Calculated properties

YF₃(010), reaction Y* + F* + SiCl4(g) → YCl* + SiFCl3(g) at a top Y atom (originally bonded to 8 F), A = 1.66 nm² per surface cell / ωB97M-V//r2SCAN+rVV10 (remark: not checked against measurements) / reaction energy of the ligand's uptake -0.44 eV
the Al adatom on Al-terminated D513 Ni2Al3(10-10), ideal cut, lowest-energy termination / DFT-r2SCAN (remark: not checked against measurements) / effective formation energy at 300 °C relative to the stoichiometric bulk crystal 0.23 eV
hcp-Ru STGB (101̄1)[12̄10] with Ni solute, solute coverage of one atom per 0.66 nm² / RPBE (remark: only its sign in r2SCAN was checked against measurements) / Δ(2γ_int) per solute atom in the Rice-Wang model, solute at its most stable site on either fracture surface (negative = embrittling) -0.24 eV
anosovite-type Ta₃N₅, Cu interstitial, Δμi = 0 for all elements, relative to the elemental phases / r2SCAN with HSE06 band edges (remark: a lower state may be missing; not checked against measurements) / defect formation energy at mid-gap 0.37 eV / equilibrium charge state for a mid-gap Fermi level 1 e